{"compound": "loss of one Br atom from adsorbed MoBr₄ to the Mo(110) surface, leaving MoBr₃* and Br*, at a C₂H₅ precoverage of 3.6 per nm²", "system": "surface cell area 1.12 nm²", "method": "optB88-vdW//rev-vdW-DF2", "remark": "the same calculation in rev-vdW-DF2 missed its lab check on clean surfaces' barriers; the saddle has no imaginary mode on a rigid slab; the clean surface's value is doubtful; an earlier saddle may be higher; further bonds break past the saddle", "energy of the transition state less that on the clean surface, both relative to the gas [eV]": 1.55}
{"compound": "monolayer PbS in the SnS structure", "system": "polar initial guess, then relaxed", "method": "r2SCAN", "remark": "not checked against measurements; it has no polar well", "lattice constant along the armchair axis [Å]": 4.216, "lattice constant along the zigzag axis [Å]": 4.217, "thickness between its outer atomic planes [Å]": 2.87, "polar displacement of the metals along the armchair axis [Å]": 0.004}
{"compound": "substitutional Ga on the Al site near the interface of Al₂O₃ on GaN(0001)", "system": "Ga-face (0001) GaN/a-Al₂O₃ interface 1, site 2.8 Å into the Al₂O₃, bonded to 6 O", "method": "HSE06", "remark": "one site in one model; shallow levels aren't counted", "stable charge across the gap of GaN [e]": 0.00}
{"compound": "hydroxylated wurtzite ZnO(0001), with 5.6 bridging OH per nm²", "system": "C atom (in C2H5OZn; bonded to 2 H, O and C) of the adsorbed product of the step O-ZnEt* + N2O → O-Zn(OEt)* + N2 (earlier: ZnEt2 binds at O-H and loses Et as C2H6), coverage 0.92 per nm²", "method": "HSE06 ΔSCF on r²SCAN+rVV10 geometries", "remark": "not checked against measurements; the slab has an unscreened polarization field; the product may have lower forms", "core-level C 1s binding-energy shift (relative to C bonded to 3 H and C in gaseous ZnEt2) [eV]": -1.06}
{"compound": "saddle point for the gas-phase VCl₄ + SiH₂Cl₂ → VHCl₃ + SiHCl₃ ligand-exchange reaction", "system": "doublet reaction channel", "method": "ωB97X-D3(BJ)", "V-Cl distance (breaking bond) [Å]": 2.33, "V-Cl Mayer bond order (breaking bond)": 0.70, "Si-H distance (breaking bond) [Å]": 1.59, "Si-H Mayer bond order (breaking bond)": 0.48, "V-H distance (forming bond) [Å]": 1.73, "V-H Mayer bond order (forming bond)": 0.45}
{"compound": "amorphous In-Ga-Zn-O (In:Ga:Zn = 3:1:1)", "system": "Ga atom (bonded to 5 O; 3.28 Å from the defect) at an O vacancy holding one H (charge +1; as H on metal; the missing O was bonded to 3 In; nearest metals In at 2.0 Å, In at 2.1 Å, In at 2.3 Å, Zn at 2.8 Å and Ga at 3.3 Å)", "method": "HSE06 on r²SCAN geometries", "remark": "such values missed their lab check; a learned potential made the glass; includes a lasting rearrangement of the glass", "quadrupole coupling C_Q of ⁷¹Ga [MHz]": -10.3}
{"compound": "amorphous Ga-Zn-O with Ga:Zn = 1:5", "system": "Zn atom (bonded to 4 O; 3.64 Å from the defect) at an O vacancy (charge +2; the missing O was bonded to 1 Ga and 2 Zn; nearest metals Zn at 2.0 Å, Zn at 2.7 Å, Ga at 2.7 Å, Zn at 2.8 Å and Zn at 3.0 Å)", "method": "HSE06 on r²SCAN geometries", "remark": "such values missed their lab check; a learned potential made the glass; includes a lasting rearrangement of the glass; the sign means little, as η is near 1", "quadrupole coupling C_Q of ⁶⁷Zn [MHz]": -12.2}
{"compound": "amorphous Ga-Zn-O with Ga:Zn = 1:1", "system": "O atom (bonded to 1 Ga and 2 Zn at 1.85 to 1.89 Å), undefected host, quenched structure no. 3", "method": "HSE06 on r²SCAN geometries", "remark": "such values missed their lab check; a learned potential made the glass", "quadrupole coupling C_Q of ¹⁷O [MHz]": 3.71}
{"compound": "the gas-phase abstraction Ta(CH3)3Cl2 + Cl → Ta(CH2)(CH3)2Cl2 + HCl", "method": "CCSD(T)//ωB97X-D3(BJ)", "remark": "the same calculation in ωB97M-V missed its lab check on activation energies; its basis overbinds saddles with such heavy atoms, so the barrier is probably too low", "activation enthalpy at 298 K (from separated reactants, doublet path) [kJ/mol]": -17.9}
{"compound": "monolayer of MoS2", "system": "one impact of a neutral 25 eV Xe atom, incident along the normal, aimed at a point 0.1 Å from the highest Mo atom, on a line that passes 1.77 Å from S at the top and 1.80 Å from S at the top, slab at 0 K, depths below the host's highest atom, negative above it", "method": "r²SCAN molecular dynamics", "remark": "one trajectory, not a mean", "kinetic energy of the slab (at 683.1 fs) [eV]": 6.50}
{"compound": "one B atom on free-standing monolayer h-BN with a four-atom hole (one B and its three neighbours)", "method": "r²SCAN+rVV10", "remark": "barely checked against measurements", "binding energy (at its deepest site, against the free atom, positive if bound) [eV]": 4.04, "energy relative to an adatom on the pristine sheet (at its deepest site) [eV]": -3.40}
{"compound": "β-Si3N4", "space_group": "P63/m", "system": "Pd on Si's site, charge +1, spin 1/2, about Cs symmetry", "method": "PBEsol on HSE06 geometries", "net spin on all the N atoms [electrons]": 0.63, "net spin on all the Pd atoms [electrons]": 0.33, "net spin on all the Si atoms [electrons]": 0.04}
{"compound": "an SnS-type monolayer of SiS", "system": "relaxed from a polar start", "method": "HSE06 on r²SCAN+rVV10 geometries", "remark": "not checked against measurements; another form is lower than the polar one", "valence band maximum relative to the vacuum above (at Γ) [eV]": -5.786, "conduction band minimum relative to the vacuum above (at 0.83 of the way from Γ to Y) [eV]": -3.693}
{"compound": "ζ-Nb₂O₅", "system": "B interstitial (Bᵢ)", "method": "DD-RSH-CAM", "remark": "a lower state may be missing; this method missed its lab check", "transition level below conduction band (+3/+2) [eV]": 0.99, "transition level below conduction band (+2/+1) [eV]": 0.61}
{"compound": "α-In₂Se₃-type monolayer of GaInSe₂Te with Se-Ga-Te-In-Se stacking from the bottom", "system": "reversed polarity (4-fold metal at top), cell clamped to the polar one (4-fold metal at bottom)", "method": "HSE06 on r²SCAN+rVV10 geometries", "remark": "not checked against measurements", "valence band maximum relative to the vacuum above (at 0.13 of the way from Γ to M) [eV]": -4.920, "conduction band minimum relative to the vacuum above (at Γ) [eV]": -4.147}
{"compound": "ZnS", "space_group": "F-43m", "system": "in tension along [111], other stresses relaxed", "method": "RPBE", "true tensile stress (at 12.5% tensile strain) [GPa]": 8.47, "true tensile stress (at 15% tensile strain) [GPa]": 6.68}